First-principles data

C₅H₇Cl₂N₅ [Pnma, #62] by DFT (LDA) => average electron effective mass 2.23 m₀
4H-silicon carbide, +1.2% shear strain between [1-100] and [0001] by DFT-HSE06 (remark: doubtful) => average electron effective mass 0.34 m₀ [lab value: unstrained SiC (4H, P63mc): electron mass 0.36 m_e (300 K)]
K2PbI4 [Imma] by BEEF-vdW => average electron effective mass 0.29 m₀
La₂STeH₂ [P3̄m1, #164], +1% uniaxial strain along [1-100] by PBEsol+D3(BJ) => average electron effective mass 0.35 m₀
Sr2Nb2O7 [Cmc21], -2.4% uniaxial strain along [001] by DFT-r2SCAN => average electron effective mass 0.96 m₀
BaMoO4 [I41/a], at 16 GPa by TASK (remark: doubtful) => average electron effective mass 2.39 m₀
NaCdI₃ (sodium cadmium iodide) [R3̄, #148], +2% biaxial strain in the (0001) plane, other dimensions held by DFT-r2SCAN => average electron effective mass 0.32 m₀
Sr₄ZnCdPb₄O₂S₁₂ [P4̄, #81] by DFT-r2SCAN => average electron effective mass 0.21 m₀
SrIn2O4 [Ama2] by DFT-r2SCAN => average electron effective mass 0.33 m₀
SnGe₄Se₃Te₂ [I4mm, #107], +2% biaxial strain in the (110) plane by LAK => average electron effective mass 0.19 m₀
WCl₆ (tungsten hexachloride) [R3̄, #148], at 6 GPa by HLE17 => average electron effective mass 1.01 m₀
C₅H₅Cl₃Ti [P2₁/m, #11], at 2 GPa by HSE06+D3(BJ) (remark: doubtful) => average electron effective mass 3.30 m₀
LaYTa₂O₈ (lanthanum yttrium tantalum oxide) [C2, #5] by DFT-r2SCAN (remark: doubtful) => average electron effective mass 1.36 m₀
Ti-Ru-Al compound TiRuAl₂ [F4̄3m, #216], +0.75% biaxial strain in the (111) plane by DFT-HSE06 => average electron effective mass 0.41 m₀
CaK2Se2 [P-3m1], +0.8% biaxial strain in the (10-10) plane by GLLB-SC => average electron effective mass 0.33 m₀
Mg2Zn4Se5Te [Cm], +2% biaxial strain in the (100) plane, other dimensions held by DFT-PBEsol => average electron effective mass 0.11 m₀